The (110) face of CoPt3 (P4/mmm) (7.7 Å thick film) was studied in WC (remark: doubtful: it includes the strain energy of another functional's geometry), where its surface energy σ equals 2.36 J m⁻².
A neutral strontium-site vacancy in SrY3Zn4 (P4/mmm) (simulation box of 32 atoms) was studied in GGA-PBEsol, where its D(E) averaged from about 0.4 eV below to about 0.4 eV above EF equals 0.828 states/eV per atom.
The (010) surface of Ta3W2Mo3 (Immm) (6.7 Å film) was studied in PET-OMAD-S (machine-learned potential), where its surface energy σ equals 3.14 J m⁻².
AuAg6In2 (C2/m) was studied in r²SCAN, where its unit cell dimension a equals 9.489 Å, its unit-cell edge length b equals 4.148 Å and its lattice parameter c equals 8.914 Å.
zinc-blende InSb (F-43m) was studied in SOGGA11, where its theoretical highest occupied to lowest unoccupied eigenvalue gap equals 0.083 eV.
Lead replacing indium in Y4InSnC2 (P-6m2) (1 in every 4 substituted) was studied in rev-vdW-DF2, where its D(E) averaged from about 0.4 eV below to about 0.4 eV above EF equals 0.513 states/eV per atom.
Within GGA-PBEsol, Ba2Ag2S2Se (C2/m) is found to have a harmonic average of the effective mass of holes over crystal directions of 0.714 m_0, a Hill shear modulus of 19.85 GPa, an E_Hill of 51.88 GPa, a ν_VRH of 0.306 and a speed of sound (longitudinal, polycrystalline) of 3.592 km/s.
A neutral chromium-on-titanium antisite (site 3 of 4) in WTi8CrC10 (C2/m) (simulation box of 40 atoms) was studied in r²SCAN, where its average outward breathing displacement of the defect's nearest neighbours equals -0.019 Å and its greatest distance moved by any host atom equals 0.040 Å.
Within r²SCAN, a neutral silver-site vacancy (site 1 of 2) in Cs2Ag2ZrS3Se (P1) (36-atom cell, μi = μi(pure element)) is found to have a formation enthalpy of 1.47 eV.
Within HSE, neutral helium at an interstitial site in Ti3WAl2 (P4/mmm) (24-atom cell, μi = μi(pure element)) (remark: doubtful: it includes the strain energy of another functional's geometry) is found to have a formation enthalpy of 3.67 eV.
A neutral yttrium-site vacancy in YScSe2 (R3m) (28-atom cell, μi = μi(pure element)) was studied in r²SCAN, where its formation enthalpy equals 1.42 eV.
Magnesium replacing indium in Ti4InSnC2 (P-6m2) (1 in every 4 substituted) was studied in r2SCAN+SOC (remark: doubtful: it includes the strain energy of another functional's geometry), where its substitution energy equals 0.73 eV.